Calculated properties

According to r²SCAN, a niobium-on-germanium substitution in zinc-blende Ge₀.₅Si₀.₅ (ordered structure, charge state -1, 2 unpaired electrons) has a d_Nb–Si (4 nearest Si) of 2.50 angstrom and a harmonic niobium–silicon stretch constant for the 4 closest silicon atoms of 9.2 eV/Å².